Calculated properties

Mn3Ga2Al [Cmmm], (010) surface, 11.4 Å film by DFT (r2SCAN) -> mean nearest-neighbour (NN) spacing 2.650 Å, vertical distance between the film's topmost and bottommost nuclei 9.776 Å, minimum interatomic distance 2.625 Å